r2SCAN+U predicts that orthorhombic Cs3CoFeO5 (Ama2) has an atomic volume of 21.8 Å³/atom.
r²SCAN predicts that tetragonal KFe2As2 (I4/mmm) has an atomic volume of 21.6 Å³/atom.